Simulation summary

[r2SCAN+rVV10, harmonic] ZrSnF6 (space group P2/c), element: Sn: one-dimensional root-mean-square displacement of tin at 298 K from r2SCAN = 0.102 Å
[r2SCAN, harmonic] Ca7SnMo8O32 (space group I-4), element: Sn: one-dimensional root-mean-square displacement of tin at 298 K from r2SCAN = 0.143 Å